ωB97M-V/SMD//B3LYP-D4 run on second intermediate species in Si–N bond rupture through attack of OH⁻ on SiH(OH)₂-NHSiH₃ (a molecular model of silicon nitride) in aqueous medium, 3 further explicit waters, etchant at 1 mol/L, associative path; at this point: adduct finished: Si-N Wiberg bond order (bond to the leaving group) = 0.34, intrinsic atomic orbital charge on the central Si = 1.62 e, intrinsic atomic orbital charge on the leaving N = -0.96 e
ωB97M-V/SMD//B3LYP-D4 run on fourth intermediate in the aqueous cleavage of the Si-N bond of Si(NH2)2F-NHSiH3 (a cluster model of silicon nitride) by HF, 3 further explicit waters, etchant at 1 mol/L, associative path; at this point: adduct finished: Si-N Wiberg bond order (bond to the leaving group) = 0.46, intrinsic atomic orbital charge on the central Si = 1.86 e, intrinsic atomic orbital charge on the leaving N = -0.97 e, Si-O Wiberg bond order (new bond) = 0.65
ωB97M-V/SMD//B3LYP-D4 run on second transition state in the aqueous cleavage of the Si-N bond of Si(OH)3-NH2 (a cluster model of silicon nitride) by F⁻, no further explicit waters, etchant at 1 mol/L, associative path; at this point: Si-N breaks finished: Si-N Wiberg bond order (bond to the leaving group) = 0.13, intrinsic atomic orbital charge on the central Si = 1.87 e, intrinsic atomic orbital charge on the leaving N = -0.82 e
ωB97M-V/SMD//B3LYP-D4 run on seventh intermediate in the aqueous cleavage of the Si-N bond of Si(NH2)2F-NHSiH3 (a cluster model of silicon nitride) by NH2OH (by its O), 3 further explicit waters, etchant at 1 mol/L, associative path; at this point: adduct finished: Si-N Wiberg bond order (bond to the leaving group) = 0.39, intrinsic atomic orbital charge on the central Si = 1.79 e, intrinsic atomic orbital charge on the leaving N = -0.92 e
ωB97M-V/SMD//B3LYP-D4 run on the fifth transition state in the aqueous cleavage of the Si-N bond of Si(NHSiH3)3-NH2 (a cluster model of silicon nitride) by water (helped by H3PO4), 3 further explicit waters, etchant at 1 mol/L, associative path; at this point: Si-O breaks finished: Si-N Wiberg bond order (bond to the leaving group) = 0.44, intrinsic atomic orbital charge on the central Si = 1.72 e, intrinsic atomic orbital charge on the leaving N = -0.74 e
ωB97M-V/SMD//B3LYP-D4 run on third intermediate in the aqueous cleavage of the Si-N bond of Si(NH2)F2-N(SiH3)2 (a cluster model of silicon nitride) by water, 3 further explicit waters, in pure water, associative path; at this point: adduct finished: Si-N Wiberg bond order (bond to the leaving group) = 0.62, intrinsic atomic orbital charge on the central Si = 1.86 e, intrinsic atomic orbital charge on the leaving N = -1.33 e
ωB97M-V/SMD//B3LYP-D4 run on first intermediate in the aqueous cleavage of the Si-N bond of Si(NH2)(OH)2-NHSiH3 (a cluster model of silicon nitride) by HF with H3O⁺, 3 further explicit waters, etchant at 1 mol/L, its parts already together, associative path; at this point: adduct finished: Si-N Wiberg bond order (bond to the leaving group) = 0.79, intrinsic atomic orbital charge on the central Si = 1.85 e, intrinsic atomic orbital charge on the leaving N = -1.18 e, Si-F Wiberg bond order (new bond) = 0.47
ωB97M-V/SMD//B3LYP-D4 run on first intermediate of Si-N bond cleavage by HF in the silicon nitride cluster model Si(NH₂)(OH)₂-NHSiH₃ in water, 3 further explicit waters, etchant at 1 mol/L, associative path; at this point: adduct finished: Si-N Wiberg bond order (bond to the leaving group) = 0.76, intrinsic atomic orbital charge on the central Si = 1.86 e, intrinsic atomic orbital charge on the leaving N = -1.19 e, Si-F Wiberg bond order (new bond) = 0.49
ωB97M-V/SMD//B3LYP-D4 run on transition state 1 of the aqueous reaction in which water, aided by H₃PO₄, splits the Si–N bond of the Si nitride model cluster SiH(OH)₂-NHSiH₃, 3 further explicit waters, etchant at 1 mol/L, associative path; at this point: Si-O forms finished: Si-N Wiberg bond order (bond to the leaving group) = 0.51, intrinsic atomic orbital charge on the central Si = 1.59 e, intrinsic atomic orbital charge on the leaving N = -0.95 e, Si-O Wiberg bond order (forming bond) = 0.20
ωB97M-V/SMD//B3LYP-D4 run on second transition state for H₃PO₄-assisted hydrolysis of the Si–N bond in the silicon nitride cluster model Si(NH₂)₂F-NHSiH₃ in aqueous solution, 3 further explicit waters, etchant at 1 mol/L, associative path; at this point: 2 H transfers finished: Si-N Wiberg bond order (bond to the leaving group) = 0.81, intrinsic atomic orbital charge on the central Si = 1.83 e, intrinsic atomic orbital charge on the leaving N = -1.17 e
ωB97M-V/SMD//B3LYP-D4 run on second transition state in the aqueous cleavage of the Si-N bond of SiF2-NH in the ring SiF2NH(SiH2NH)2 (a cluster model of silicon nitride) by HF with H3O⁺, 3 further explicit waters, etchant at 1 mol/L, its parts already together, associative path; at this point: 2 H transfers finished: Si-N Wiberg bond order (bond to the leaving group) = 0.59, intrinsic atomic orbital charge on the central Si = 1.95 e, intrinsic atomic orbital charge on the leaving N = -1.08 e
ωB97M-V/SMD//B3LYP-D4 run on second intermediate in the aqueous cleavage of the Si-N bond of Si(NH2)3-N(CH3)2 (a cluster model of SiCN) by acid hydrolysis with H3O⁺, 3 further explicit waters, etchant at 1 mol/L, associative path; at this point: adduct finished: Si-N Wiberg bond order (bond to the leaving group) = 0.43, intrinsic atomic orbital charge on the central Si = 1.72 e, intrinsic atomic orbital charge on the leaving N = -0.47 e, Si-O Wiberg bond order (new bond) = 0.71